crystal  system  functional  remark  d(H–Ti), shortest bond of the H atom [Å]  Q_Bader(H) [e]
interstitial H in a heterostructure of amorphous HfO2 between TiN(001) electrodes carrying 5.2 extra O per square nanometre  3.2 Å deep in the electrode from interface 1, areal density 8.6×10¹³ cm⁻²  r²SCAN  one site in one model  1.78  -0.39